{"formula": "HF-modified α-Al2O3(0001) (7.3 molecules/nm² adsorbed on the bare surface)", "case": "surface unit cell of 1.37 nm²", "xc": "r2SCAN+rVV10", "remark": "a rebuilt layer, which a real surface needn't reach", "initial mean Bader charge on lifted surface O with 1 bonds to added H [e]": -1.71, "Bader charge after modification (mean), lifted surface O bonded to 1 added H [e]": -1.47}